DFT results

hexagonal NaAgLiSb (P63mc, no. 186) (+1% (0001) biaxial strain, out-of-plane dimension fixed) was studied in GGA-PBEsol (remark: without LO-TO splitting), where its top zone-centre optical mode equals 319 1/cm.